{"formula": "AlSb(110)/Mg3NF3(100)", "xc": "r2SCAN+rVV10", "work of separation [J/m²]": 0.742, "shortest distance across [Å]": 1.97, "interface dipole [eV]": 2.06}